DFT results

Calculations on dolomite-type MnB₂SnO₆ with GGA-PBEsol yield a largest single-site spin moment (m_max) of 4.346 μ_B. Calculations on CeSnBi₂ [C2/m] with r²SCAN yield a mean atomic volume of 28.7 Å3/atom. Calculations on a CsBr₂(110) slab [I4/mmm] (3.4 Å thin film) with GGA-PBEsol yield an IP of 5.51 eV. With HSE, we obtain for a neutral Pb vacancy (site 1 of 2) in Pb6Se5Te [C2/m] (36-atom cell) a theoretical widest DOS gap near the Fermi level EF of 1.006 eV and a theoretical HOMO-LUMO gap of 0.000 eV. With rMS-RPBEl, we obtain for PtCu₃Zn [C2/m] (remark: doubtful: it includes the strain energy of another functional's geometry) a heat of formation of -0.19 eV/atom. With r²SCAN, we obtain for CrIrNi [P2₁/m] a separation of the closest pair of atoms of 2.499 Å. With GGA-PBEsol, we obtain for a Cr dopant on a Fe site (CrFe) (site 3 of 3) in ScFe₁₂ [I4/mmm] (1-in-24 replacement) (remark: doubtful) a substitution energy of -0.03 eV. Calculations on a B2 LaAg(110) slab (10.6 Å thin film) with GGA-PBEsol yield a surface energy γ of 0.82 J/m². Calculations on Zn₃Hg₅Se₄Te₄ [P1] with GGA-PBEsol yield a heat of formation of -0.29 eV/atom. Calculations on a S dopant on an As site (SAs) in In₄PAsSb₂ [Amm2] (1-in-4 replacement) with r2SCAN+SOC yield a substitution energy of 0.01 eV. Calculations on a Cu dopant on a Pd site (CuPd) (next to 2 Mo and 10 Pd) in MoPd₇ [Fmmm] (1-in-28 replacement) with vdW-DF2 yield a D(E) averaged from about 0.4 eV below to about 0.4 eV above EF of 0.976 states/eV per atom. With r2SCAN+D3(BJ), we obtain for a substitutional Mg atom (MgSn) in alpha-Sn (1-in-32 replacement) (remark: doubtful) a D(E) averaged from about 0.4 eV below to about 0.4 eV above EF of 0.246 states/eV per atom. Calculations on Sr₂CoO₂Br₂ [I4/mmm] with rVV10 yield a D(E) averaged from about 0.4 eV below to about 0.4 eV above EF of 0.334 states/eV per atom, a spin polarization around the Fermi energy of -74.36 % and a largest single-site spin moment (m_max) of 2.099 μ_B. Calculations on the (100) surface of W4MoSi10 [C2/m] (8.3 Å film) with HSE yield a theoretical bandgap of 0.00 eV. Calculations on a Pt dopant on a Rh site (PtRh) in a sheet of RhAlCl₆ (1-in-4 replacement) with GGA-PBEsol yield a theoretical HOMO-LUMO gap of 0.563 eV. Calculations on a neutral Te vacancy (site 2 of 3) in a sheet of Sb4SeTe5 (20-atom cell) with AM05 (remark: doubtful) yield an E_vac − E_CBM of 4.28 eV.